CuSnO2 [P4mm] by rev-vdW-DF2 → ρ_calc 5.730 g cm⁻³, average distance from each atom to its closest neighbor 2.032 angstrom, unit-cell parameter a 3.850 angstrom, unit cell dimension c 4.190 angstrom, mean bond length between the Cu site and its 4 nearest neighbours 1.956 angstrom
Na3PS4 [P-421c], at 1.5 GPa by LDA → unit-cell parameter a 6.668 angstrom, unit cell dimension c 6.778 angstrom, ρ_calc 2.515 g cm⁻³, average distance from each atom to its closest neighbor 2.309 angstrom, shortest Na nearest-neighbour distance 2.716 angstrom, longest Na bond length in the first coordination shell 2.918 angstrom; vs expt.: Na3PS4 (cubic, I-43m) at ambient pressure: density 2.2 g/cm³ (approximate value); Na3PS4 (tetragonal, P-421c) at ambient pressure: a = 6.952, c = 7.076 Å
Co₁₁Pd₃ [P3m1, no. 156], +2.4% (0001) biaxial strain, out-of-plane dimension fixed by EAM (force field) → strain-induced change in total energy 16.64 meV per atom, mean in-plane stress σ∥ (positive = tensile) 8.766 GPa
Na₃Cl₂Br [Immm, no. 71] by WC → lowest zone-centre optic mode frequency (negative when imaginary) 83.46 cm⁻¹
PbSn₄Se₅ [I4/mmm, no. 139] by PBE → E_form -0.46 eV per atom
KBa₄P₃O [I4/mcm, no. 140] by revPBE+D3(BJ) → reciprocal of the direction-averaged inverse hole effective mass 0.850 m_e
Ni₃Cu₃Sn₂ [Pmm2, no. 25], +1% uniaxial strain parallel to [001] by PBEsol → unit-cell parameter a 4.261 angstrom, b 5.318 angstrom, unit cell dimension c 4.614 angstrom, ρ_calc 9.594 g cm⁻³, average distance from each atom to its closest neighbor 2.573 angstrom, shortest Ni nearest-neighbour distance 2.537 angstrom
PtZnSeTe [P4/mmm] by r2SCAN → electronic density of states near the Fermi level (within about 0.2 eV) 0.283 states/eV per atom, average electron speed at the Fermi level 10.98 10⁵ m/s